Computed values

shorted MIM capacitor with a wurtzite Al$_{0.67}$Sc$_{0.33}$N(0001) dielectric and Pt(111) electrodes, 8 cation planes thick, ordered alloy with zigzag chains of the rarer cation, fcc Pt strained to fit the film, abrupt single-domain model, polarized from bottom to top, with one added H atom in the layer of cation plane 5 from the bottom, one per 55 Å², neutral cell, planes counted from the interface that the polarization points away from
functional: r²SCAN+rVV10
remark: not checked against measurements
Fermi-level density of states of cation layer 7: 0.0083 per eV per cation
Fermi-level density of states of cation layer 8: 0.018 per eV per cation

polar Pca2_1 ZrO$_2$(001) slab between the (110) faces of two molybdenum electrodes shorted together, 8 cation planes thick, bcc Mo strained to fit the film, abrupt single-domain model, polarization counted from cubic fluorite, polarized from bottom to top, with one O moved from the film's outermost layer into the electrode at the top interface, one per 80 Å², neutral cell, planes counted from the interface that the polarization points away from
functional: r²SCAN+rVV10
remark: not checked against measurements
Fermi-level density of states of cation layer 7: 0.0095 per eV per cation
Fermi-level density of states of cation layer 8: 0.18 per eV per cation

short-circuited RuO$_2$(100)/Pca2_1-Hf$_{0.5}$Zr$_{0.5}$O$_2$(001)/RuO$_2$(100) heterostructure with each electrode terminated by its O plane, 8 cation planes thick, ordered alloy, rutile RuO2 strained to fit the film, abrupt single-domain model, polarization counted from cubic fluorite, with 1/2 O added for each outermost cation at its top interface, polarized toward the top interface, planes counted from the interface that the polarization points away from
functional: r²SCAN+rVV10
remark: not checked against measurements
Fermi-level density of states of cation layer 7: 0.0030 per eV per cation
Fermi-level density of states of cation layer 8: 0.048 per eV per cation

VN(001)/w-Al$_{0.67}$Sc$_{0.33}$N(0001)/VN(001) heterostructure under short-circuit boundary conditions, 8-cation-plane alloy film, zigzag-chain minority-cation order, VN (rock salt) strained to match, abrupt contacts, single-domain state, planes indexed from the contact P points away from
functional: r²SCAN+rVV10
remark: not checked against measurements
Fermi-level density of states of cation layer 7: 0.0049 per eV per cation
Fermi-level density of states of cation layer 8: 0.027 per eV per cation

ZrN(001)/Pca2_1-Hf$_{0.5}$Zr$_{0.5}$O$_2$(001)/ZrN(001) capacitor under short-circuit boundary conditions, 8 cation planes thick, ordered alloy, rock-salt ZrN strained to fit the film, abrupt single-domain model, polarization counted from cubic fluorite, polarized from bottom to top, with one O moved from the film's outermost layer into the electrode at the bottom interface, one per 53 Å², neutral cell, planes counted from the interface that the polarization points away from
functional: r²SCAN+rVV10
remark: not checked against measurements; the defect may be spread over several sites
Fermi-level density of states of cation layer 7: 0.034 per eV per cation
Fermi-level density of states of cation layer 8: 0.12 per eV per cation

wurtzite-type Al$_{0.67}$Sc$_{0.33}$N(0001) capacitor with Ti-terminated TiN(111) electrodes at zero bias, 8 cation planes thick, ordered alloy with zigzag chains of the rarer cation, rock-salt TiN strained to fit the film, abrupt single-domain model, with Ru in place of the metal of the electrode's first plane at its top interface, polarized toward the top interface, planes counted from the interface that the polarization points away from
functional: r²SCAN+rVV10
remark: not checked against measurements; the electrode is strained by up to 5.6%
Fermi-level density of states of cation layer 7: 0.0054 per eV per cation
Fermi-level density of states of cation layer 8: 0.0095 per eV per cation